{"formula": "CaGa4", "sg": "C2/m", "case": "dilute Ta solute", "xc": "r2SCAN meta-GGA", "remark": "it replaces Ga; with a chemical potential of -0.17 eV for the replaced atom", "heat of solution from its element [eV]": 0.92}